Simulation summary

ωB97X-D3(BJ) predicts that the formation of Ru(NH2)2Cl4 from RuCl4 and N2H4 by gas-phase oxidative addition (remark: a ground state's spin is unsure; spin-contaminated; a species has a lower, rearranged form; the path may end in a higher isomer of the product) has a reaction entropy change ΔS at 298 K and a pressure of 1 bar of -148.9 J/(mol K) and a ΔZPE of reaction of -5.1 kJ mol⁻¹.